First-principles data

According to rev-vdW-DF2, CNH2 adsorbed on Si-terminated TiSi(210) (axes b < c < a) has a q_Bader(ads) of -1.28 e, a ΔΦ_ads at an area of 0.97 nm² per adsorbate of -0.58 eV and a largest harmonic frequency of the adsorbed species of 3425 1/cm.

According to RPBE, Sc_Si–V_Si defect complex in scandium monosilicide (Cmcm) (remark: the same calculation in r2SCAN missed its lab check on diffusion in compounds) has a migration barrier along the a axis of 3.02 eV, a Qa (E_f + Em), stoichiometric crystal at 300 °C of 7.73 eV, an Em along b of 3.45 eV, an activation energy for diffusion along b (formation + migration), stoichiometric crystal at 300 °C of 8.15 eV, a migration barrier along c of 1.74 eV and an activation enthalpy for diffusion parallel to c, ΔHf + ΔHm, at stoichiometry and 300 °C of 6.44 eV.

At the r2SCAN level, C solute in the Σ19 (331)/[11̄0] symmetrical tilt grain boundary of fcc Cu (one solute atom per 1.11 nm²) (remark: this method missed its lab check) shows a minimum segregation energy over all sites, relative to an interstitial site in bulk Cu (negative if bound) of -0.95 eV.

According to optB86b-vdW on r2SCAN geometries, manganese diffusion via vacancies in hafnium(III) nitride (Fm3̄m) (on Hf's site, paired with a vacancy of Hf) (remark: the same calculation in r2SCAN missed its lab check) has an Ea for diffusion at constant cv of 3.37 eV.

At the ωB97M-V//r2SCAN+rVV10 level, the reaction Zn* + 2 F* + 2 SiCl4(g) → Zn vacancy + ZnCl2(g) + 2 SiFCl3(g) at a top Zn atom (originally bonded to 4 F and 1 O) on fluorinated wurtzite ZnO (101̄0) surface with an F coverage of 11.9 nm⁻² (1.34 nm² cell) (remark: r2SCAN+rVV10 missed its lab check on which materials etch; the surface is metastable, as it has a lower form) shows a net reaction energy per atom removed of 0.28 eV.

At the HSE06 on r2SCAN geometries level, an O atom (bonded to 1 In, 1 Ga and 1 Zn; 2.98 Å from the defect) at an O vacancy holding one H (charge -1; as H on metal; the missing O was bonded to 2 In, 1 Ga and 1 Zn; nearest metals Zn at 1.8 Å, Ga at 1.9 Å, In at 2.0 Å, In at 2.6 Å and In at 3.8 Å) in reduced-density amorphous InGaZnO₄ (ρ = 5.24 g cm⁻³) (remark: such values missed their lab check; a learned potential made the glass; it may ionize in a larger cell; metals trap two of the electrons, and in HSE06 such forms are almost never as stable as charge +1) shows a ¹⁷O NMR quadrupolar coupling parameter C_Q of 5.02 MHz.

At the TASK on r2SCAN+rVV10 geometries level, a w-Al₀.₆₇Sc₀.₃₃N(0001) capacitor with RuO₂-terminated SrRuO₃(001) electrodes under short-circuit boundary conditions (8 cation planes thick, ordered alloy with zigzag chains of the rarer cation, cubic perovskite SrRuO3 strained to fit the film, single domain) (remark: not checked against measurements; the electrode is strained by up to 6.2%; an electrode reconstructed; an interface reacted; a band edge is near the Fermi level in r2SCAN+rVV10, so carriers may spill into the film) shows an out-of-plane electric field Ez inside the film (negative if antiparallel to P) of -8.6 MV/cm.

At the ωB97M-V/C-PCM//B3LYP-D4 level, HF attack on cluster-modeled low-k organosilicate (Si(CH₃)(OH)₂-OSiH₃) in water with Si-O bond rupture (3 further explicit waters, etchant at 1 mol/L, associative path) (remark: this method missed its lab check; in ωB97M-V/SMD it lies below a neighboring minimum, so is no barrier from that side) shows a G(TS2) − G(separated reactants) for H transfer at 25 °C of 61.1 kJ/mol and a free energy at 25 °C of the third activated complex (cleavage of the Si-O bond) with the separated reactants taken as zero of 42.0 kJ/mol.

According to r2SCAN, Na2In (C2221) (r2SCAN structure, axes a < c < b) (remark: its Fermi surface is small, so slight doping could change this greatly) has a ρλ along the a axis at constant λ of 294 ×10⁻¹⁶ Ω m², a product of bulk resistivity and electron mean free path for current along b, with constant mean free path of 387 ×10⁻¹⁶ Ω m², a resistivity–mean free path product for transport along c, constant-λ approximation of 264 ×10⁻¹⁶ Ω m² and a product of bulk resistivity and electron mean free path ρ0λ (constant λ, conductivity averaged over directions) of 307 ×10⁻¹⁶ Ω m².

According to ωB97M-V//ωB97X-D3(BJ), loss of CO⁺ from gaseous Rh(CO)₄⁺ to leave neutral Rh(CO)₃ (remark: not checked against measurements) has an energy change on dissociation at 0 K of 8.63 eV.

At the B2GP-PLYP-D3(BJ)//ωB97X-D3(BJ) level, the gas-phase ion-pair formation e⁻ + GeMe3(OAc) → GeMe2(OAc)⁺ + CH3⁻ + e⁻ (remark: not checked against measurements) shows a thermodynamic energy threshold E_thr at 0 K of 9.16 eV.

At the ωB97M-V/SMD//B3LYP-D4 level, the aqueous cleavage of the Si-O bond of Si(OH)3-OSi(OH)3 (a cluster model of SiO2) by water (helped by acetic acid) (3 further explicit waters, etchant at 1 mol/L, associative path) (remark: this method missed its lab check; the change with temperature is unreliable) shows a Gibbs free energy barrier at 80 °C (largest rise from the reactants or any preceding minimum) of 98.2 kJ/mol and a log10(k_Eyring/s⁻¹) per bond at 80 °C with 1 mol/L etchant of -1.7.

According to r2SCAN+rVV10, a sulfur atom occupying an antimony lattice site (S_Sb) in indium monoantimonide has a Bader charge on S for defect charge state q = +1 of -0.97 e.

At the LC-ωPBE-D3(BJ)/SMD//B3LYP-D4 level, the aqueous cleavage of the Si-Si bond of SiH(OH)-SiH2 in the ring SiH(OH)(SiH2)4 (a cluster model of amorphous silicon) by water (3 further explicit waters, in pure water, an alternative to the lowest path found, associative path) (remark: this method missed its lab check) shows a Gibbs free energy barrier at 25 °C (largest rise from the reactants or any preceding minimum) of 100.8 kJ/mol.

According to a mean-field microkinetic model on optB88-vdW//rev-vdW-DF2 (worse than guessing on published processes), thermal ALD of Al3Ta on Al-terminated Al3Ta(110) from TaCp(CO)4, then Al(N(CH3)2)3, then H2 (doses: 10 Pa for 2 s then 100 Pa for 10 s then 100 Pa for 10 s, with 5 s purges) (remark: this model missed its lab check; the model has no sink for the precursor's carbon, so any that stays limits growth; no growth of Al3Ta, with solid TaC favoured; that may be false, as this functional puts deposition too far uphill) has a net growth per cycle (GPC) of Al at 200 °C of 0.00 atoms/nm² and a net growth per cycle (GPC) of Ta at 200 °C of 0.00 atoms/nm².

At the HSE06 ΔSCF on r2SCAN+rVV10 geometries level, a Ga atom (bonded to 3 C, and to O of the surface) of intact adsorbed GaEt3 on amorphous Al₂O₃ surface with OH at an areal density of 7.2 nm⁻² (coverage 0.90 per nm²) (remark: not checked against measurements; one small patch, and a learned potential made the glass; the surface is metastable, as it has a lower form) shows a core-level Ga 2p3/2 binding-energy shift (relative to Ga bonded to 3 C in gaseous GaEt3) of -1.77 eV.